Mg2PbZnSe4 (space group I-42m)
functional: DFT (PBEsol)
Debye temperature (elastic): 136.0 K

HfNbCS (space group P-6m2)
functional: DFT (PBEsol)
intrinsic resistivity at 300 K: 27.5 μΩ·cm

Sn3S2Se2Te2 (space group P3m1)
functional: optB88-vdW
remark: without LO-TO splitting
highest-frequency Γ mode without LO–TO splitting: 270 cm-1

ScMoSnN (scandium molybdenum tin nitride) (space group P63mc)
functional: hybrid DFT (HSE06)
density of electronic states g(E) within roughly 0.2 eV on either side of the Fermi level: 0.259 states/eV per atom